When the vacancy-H pair (V_Zn–H_i) in zinc-blende ZnSe (charge -1, atom: Se with 3 Zn at 2.39 to 2.40 Å, 2.3 Å from the defect) is calculated with r2SCAN ΔSCF (remark: such values missed their lab check, which had only other elements), the E_B(Se 3d) − E_B(Se 3d, perfect crystal) is -0.98 eV, the initial-state contribution to the Se 3d core-level shift relative to the perfect crystal is -1.01 eV and the screening contribution to the Se 3d binding-energy shift with respect to the pristine crystal is 0.03 eV.
When the Ga-Se pair (Ga_As–Se_As) in ZB gallium arsenide (charge -1, atom: Se with 4 Ga at 2.51 to 2.65 Å, part of the defect) is calculated with r2SCAN ΔSCF (remark: such values missed their lab check, which had only other elements; one k-point can split like atoms by about 0.3 eV), the Se 3d XPS chemical shift vs. Se on the As site (q = +1) is -0.57 eV, the initial-state contribution to the Se 3d core-level shift relative to substitutional Se on the As site in charge state +1 is -0.56 eV and the Se 3d XPS shift due to final-state effects (referenced to selenium substituting for arsenic in the +1 charge state) is -0.01 eV.